First-principles data

CsScMnI6 [P312, No. 149], +3% biaxial strain in the (0001) plane by HSE => largest single-site spin moment (m_max) 4.527 μ_B
TiTaFe4 [P3m1] by GGA-PBE => largest single-site spin moment (m_max) 1.590 μ_B
CmCl3 [P63/m], +1.2% shear strain between [11-20] and [1-100] by r²SCAN => largest single-site spin moment (m_max) 6.776 μ_B, total energy per atom referenced to zero strain 0.190 meV per atom, shear stress τ 0.208 GPa
ScVO3 [Pnma], +1% uniaxial strain along [010], other dimensions held by r2SCAN+D3(BJ)-ATM => largest single-site spin moment (m_max) 1.599 μ_B
iron(II) pyrophosphate [C2/m, No. 12], +1% uniaxial strain along [010] by TASK => largest single-site spin moment (m_max) 3.762 μ_B
K2BaIrO4 [I-4m2], +1% biaxial strain in the (001) plane by optB88-vdW => largest single-site spin moment (m_max) 1.518 μ_B
beta2-Na2UF6 by PBEsol+SOC => largest single-site spin moment (m_max) 1.566 μ_B, highest atom-resolved orbital moment mL in absolute value 2.876 μ_B
SrNiF4 [Cmcm] by GGA-PBEsol => largest single-site spin moment (m_max) 1.700 μ_B